Simulation summary

NaLi2Ag3C6 (R32) / DFT-PBEsol / low-frequency dielectric constant: 6.0
HfTaB4 (Pmmm), on the lattice of HfZrB4 / hybrid DFT (HSE06) / near-Fermi-level density of states (DOS, window half-width ≈ 0.2 eV): 0.208 states/eV per atom
NaBa4CuC2O10 (I-42m), at 3 GPa / DFT-PBEsol / lowest Γ-point phonon frequency excluding acoustic modes (imaginary reported as negative): 31.23 cm⁻¹ / average high-frequency dielectric constant: 3.873 / direction-averaged n(0): 1.968 / birefringence Δn (ne − no): -0.069
tetragonal silver indium disulfide, -4.5% biaxial strain in the (001) plane, other dimensions held / DFT (r2SCAN) / theoretical band-gap energy: 0.96 eV; vs experimental value: unstrained AgInS2 (chalcopyrite, I-42d): band gap = 1.88 eV (300 K, direct)
Cs4ZnP2 (R-3m), +1.6% biaxial strain in the (0001) plane, other dimensions held / DFT (r2SCAN) / lowest Γ-point phonon frequency excluding acoustic modes (imaginary reported as negative): 30.97 cm⁻¹ / average high-frequency dielectric constant: 4.559 / direction-averaged n(0): 2.135
B3P2Sb (P3m1) / DFT-PBEsol / volume per atom: 13.6 Å^3/atom
ordered BeSiP1.5Sb0.5 (C2) / TASK / electron band mass: 0.28 m0
SnCu3 (Pm-3m) / DFT (r2SCAN) / near-Fermi-level density of states (DOS, window half-width ≈ 0.2 eV): 0.279 states/eV per atom / ⟨vF⟩: 11.03 10⁵ m/s
Zn2NiRh (P4/mmm) / vdW-DF-cx / near-Fermi-level density of states (DOS, window half-width ≈ 0.2 eV): 0.349 states/eV per atom / ⟨vF⟩: 5.046 10⁵ m/s
GaAgSc2 (Fm-3m) / DFT (r2SCAN) / mass per unit volume: 5.722 g/cc / mean nearest-neighbour distance: 2.932 Å / unit-cell edge length a: 6.772 Å / average of the 8 shortest interatomic distances from the Ag site: 2.932 Å
Ba2SrCaO4 (P2/m) / DFT-PBEsol / volume per atom: 17.8 Å^3/atom
Al2PSb (I-42d) / DFT (LDA) / formation energy from the elements: -0.34 eV atom⁻¹